crystal; system; functional; remark; result
free-standing (001) slab of polar orthorhombic (Pca21) Hf0.5Zr0.5O2 with 6 cation layers; polar axis c, Hf and Zr in alternate planes, 1×2 cell, with 2 × (OH⁻ added on the positive face and H⁺ added on the negative face), doped with 1 La for Hf and 1 F for O per 53 Å² cell, dopants in the outermost cation layer at the polarization's positive face; LDA on r2SCAN+rVV10 geometries; not checked against measurements; ΔE_sol for host + hexagonal La2O3 + HF → La-doped host + monoclinic HfO2 + H2O -2.323 eV per La
free-standing (001) slab of polar orthorhombic (Pca21) ZrO2 with 6 cation layers; polar axis c, 1×2 cell, with 2 × (OH⁻ added on the positive face and H⁺ added on the negative face), doped with 1 La for Zr and 1 interstitial H per 53 Å² cell, dopants in the middle layers; LDA on r2SCAN+rVV10 geometries; "not checked against measurements; includes a rearrangement of a face"; energy of solution of hexagonal La2O3 with uptake of H2O and formation of monoclinic ZrO2 -0.617 eV per La